{"formula": "Cu2GaBTe2Se2", "sg": "C2, monoclinic", "xc": "r²SCAN", "theoretical Eg [eV]": 0.95}
{"formula": "Au2GaAlO4", "sg": "P-6m2", "xc": "r2SCAN+D4", "atomic volume [Å3/atom]": 11.5}
{"formula": "RbInO2", "sg": "R-3m, rhombohedral", "xc": "r2SCAN+D4", "static relative permittivity": 10.4}
{"formula": "Pb2Sn2Se2STe", "sg": "Cm, monoclinic", "case": "+3% biaxial strain in the (001) plane", "xc": "DD-r2SCANH", "theoretical Eg [eV]": 0.58}
{"formula": "Zr3S4Te2", "sg": "P-3m1", "case": "-1% biaxial strain in the (0001) plane", "xc": "HSE06", "theoretical Eg [eV]": 0.00}
{"formula": "InAl2AsPSb", "sg": "C2, monoclinic", "xc": "GGA-PBEsol", "CBM effective mass [m₀]": 0.09}
{"formula": "Ru4Al3Ge", "sg": "Im-3m, cubic", "xc": "GGA-PBEsol", "atomic volume [Å3/atom]": 13.2}
{"formula": "SrSc2O4", "sg": "Ama2, orthorhombic", "xc": "r²SCAN", "lowest Γ-point phonon frequency excluding acoustic modes (imaginary reported as negative) [cm-1]": -54.06, "mean high-frequency relative permittivity": 3.264, "static refractive index n(0) averaged over directions": 1.807}
{"formula": "SnNb2GaSb2", "sg": "P-4m2, tetragonal", "xc": "PET-OMat-S (machine-learned potential)", "bulk modulus B0 [GPa]": 109}
{"formula": "YWN3", "sg": "P2_1/m, monoclinic", "xc": "PET-OMAD-S (machine-learned potential)", "remark": "without LO-TO splitting", "top zone-centre optical mode [cm-1]": 938}
{"formula": "TiMoSi3C5", "sg": "P3m1", "xc": "r²SCAN", "formation energy from the elements [eV/atom]": -0.05}
{"formula": "TiClI3", "sg": "P63mc", "xc": "rVV10", "remark": "without LO-TO splitting", "top zone-centre optical mode [cm-1]": 437}
{"formula": "ZrWAlC", "sg": "P-3m1", "xc": "LDA", "N(E) within ~0.2 eV of EF [states/eV per atom]": 0.357}
{"formula": "BaPbTe2", "sg": "R3m", "xc": "r²SCAN", "atomic volume [Å3/atom]": 39.4}
{"formula": "CuZn3Te4", "sg": "P-43m", "xc": "GGA-PBEsol", "N(E) within ~0.4 eV of EF [states/eV per atom]": 0.423, "polycrystalline shear modulus in the Voigt-Reuss-Hill approximation [GPa]": 16.60, "VRH-averaged elastic modulus E [GPa]": 45.14, "highest phonon frequency at q = 0 for the cell used in the calculation [cm-1]": 187.9, "ν_VRH": 0.359, "polycrystalline longitudinal elastic wave velocity vl [km/s]": 3.563}
{"formula": "AgCuZnSiTe4", "sg": "I-4, tetragonal", "xc": "PET-MAD-S 1.6 (machine-learned potential)", "c44 [GPa]": 27.83, "ν_VRH": 0.325, "polycrystalline longitudinal elastic wave velocity vl [km/s]": 3.657, "S-wave velocity of the polycrystalline material [km/s]": 1.861, "Debye temperature (elastic) [K]": 203.8}
{"formula": "AlAsO4", "sg": "F-43m, cubic", "xc": "GGA-PBEsol", "CBM effective mass [m₀]": 0.50}
{"formula": "Ti2PtAl3", "sg": "R-3m, rhombohedral", "xc": "r2SCAN-L", "remark": "doubtful: a missing or small moment may come from starting with too little spin, or none", "N(E) within ~0.2 eV of EF [states/eV per atom]": 0.945}
{"formula": "C2BiO3", "sg": "C2/m, monoclinic", "xc": "HSE06+D3", "remark": "without LO-TO splitting", "top zone-centre optical mode [cm-1]": 1881}
{"formula": "ScInAl2N4", "sg": "P2/m, monoclinic", "xc": "GGA-PBEsol", "formation energy from the elements [eV/atom]": -1.07}
{"formula": "VMoC2", "sg": "R3m, rhombohedral", "xc": "GGA-PBEsol", "lowest Γ-point phonon frequency excluding acoustic modes (imaginary reported as negative) [cm-1]": 225.5, "phonon-limited in-plane resistivity ρab at room temperature [μΩ-cm]": 23.77, "e-ph resistivity at room temperature (I ∥ c) [μΩ-cm]": 15.59, "λep": 0.444, "electron mean free path at room temperature [nm]": 5.463}
{"formula": "TiAu4", "sg": "I4/m, tetragonal", "case": "+2.4% biaxial strain in the (110) plane, other dimensions held", "xc": "r²SCAN", "avg. NN distance rNN [Å]": 2.845, "minimum distance from Au to its nearest neighbors [Å]": 2.837, "longest Au bond length in the first coordination shell [Å]": 3.137}
{"formula": "Sc6Bi2SbS3", "sg": "C2/m, monoclinic", "xc": "r2SCAN+SOC", "atomic volume [Å3/atom]": 21.7}
{"formula": "Zn5S3SeTe", "sg": "Imm2, orthorhombic", "xc": "PET-OMAD-S (machine-learned potential)", "remark": "without LO-TO splitting", "top zone-centre optical mode [cm-1]": 310}
{"formula": "LaAu2ZnGa", "sg": "I-4m2", "case": "on the lattice of SrAu2ZnGa", "xc": "TM", "theoretical Eg [eV]": 0.00}
{"formula": "Y3Zn2In", "sg": "P4/mmm, tetragonal", "xc": "r²SCAN", "formation energy from the elements [eV/atom]": -0.49}
{"formula": "ScAgTe2", "sg": "P-421m", "xc": "PET-OMAD-S (machine-learned potential)", "remark": "without LO-TO splitting", "top zone-centre optical mode [cm-1]": 205}
{"formula": "Ba2AgAsO6", "sg": "I4/m", "xc": "GGA-PBEsol", "theoretical minimum direct energy gap [eV]": 0.615}
{"formula": "B4N2PAs", "sg": "R3m", "case": "+2.4% uniaxial strain along [11-20], other dimensions held", "xc": "GFN1-xTB (tight binding)", "strain-induced change in total energy [meV per atom]": 6.387, "uniaxial stress (+ tensile, − compressive) [GPa]": 8.867}
{"formula": "Sn4GeSi3", "sg": "R3m", "xc": "r²SCAN", "remark": "without LO-TO splitting", "top zone-centre optical mode [cm-1]": 450}
{"formula": "NaAgFeBr4", "sg": "P2/m, monoclinic", "xc": "HSE06", "density [g/cc]": 4.238, "avg. NN distance rNN [Å]": 2.721, "unit-cell parameter a [Å]": 7.060, "lattice parameter b [Å]": 4.013, "unit cell dimension c [Å]": 7.300, "cell angle beta (conventional cell) [°]": 106.4}
{"formula": "LaYPtGe", "sg": "Amm2", "xc": "optB86b-vdW", "N(E) within ~0.2 eV of EF [states/eV per atom]": 0.535, "avg. Fermi velocity vF [10⁵ m/s]": 3.085}